Calculated properties

Cd3Mg2S3Te2 in R3m was studied in DFT-r2SCAN, where its electron effective mass m* equals 0.19 mₑ.
Within DFT-r2SCAN, Bi2SrBa2 in P-3m1 is found to have an electron effective mass m* of 0.14 mₑ.